DFT results

## monoclinic ZrO2 in P21/c, Se_O defect, charge -1, spin 1/2, on the O site with 3 Zr at a mean 2.09 Å, about C1 symmetry, nucleus: Zr with 7 O at 2.06 to 2.31 Å, 5.59 Å from the atom with the most spin
r²SCAN on HSE06 geometries results
remark: hardly checked against measurements for such a metal; much of the isotropic part may be the PAW potential's error; the isotropic part is numerically unsure by about 3 MHz; the orbital term is left out, and may be large; the isotropic part lacks core polarization; in a test radical the isotropic part was over 25% off the all-electron value
a_iso(⁹¹Zr): -4.23 MHz